Simulation summary

MACE-MPA-0 (machine-learned potential) gives La$_2$MgCa (Fm-3m) a lowest Γ-point phonon frequency excluding acoustic modes (imaginary reported as negative) of 91.61 cm⁻¹.
RS-DDH+SOC gives Fr2NaGaF6 (Fm-3m) (on the lattice of Fr2NaInF6) a calculated minimum vertical band gap of 9.402 eV.
r2SCANh gives Sr3La2O5Te (P4/mmm) a calculated minimum vertical band gap of 1.970 eV and a median energy of optical transitions of 6.963 eV.
r2SCAN+D3(BJ) predicts that MoVSe$_3$Te (P3m1) has a volume per atom of 21.6 A^3/atom.
PET-OMat-S (machine-learned potential) gives SrAl2C2 (P-3m1) a volume per atom of 14.4 A^3/atom.
TASK gives ordered Ga$_{0.5}$Al$_{0.5}$As$_{0.5}$Sb$_{0.5}$ (Pmc2$_1$) a CBM effective mass of 0.13 m_0.
r2SCAN+SOC gives BiSr$_3$Br$_3$ (Pm-3m) a volume per atom of 38.7 A^3/atom.
r2SCAN+D3(BJ) predicts that Cs$_2$SeI$_4$ (I4/mmm) (biaxially strained by +1.2% in the (001) plane) has a calculated minimum vertical band gap of 1.812 eV.
HSE predicts that In$_3$BSb$_4$ (I-42m) (remark: without LO-TO splitting) has a top zone-centre optical mode of 523 cm⁻¹.
HISS gives MoZrSe$_3$Te (P3m1) a DOS within ~0.2 eV of E$_F$ of 0.157 states/eV per atom.
GGA-PBEsol gives Y$_2$KF$_7$ (Cmmm) (remark: doubtful) a hole effective mass (harmonic mean over directions) of 1.858 m_0.
Stillinger-Weber (force field) predicts that ordered HgS$_{0.5}$Se$_{0.5}$ (I-42d) has a B$_0$ of 59 GPa.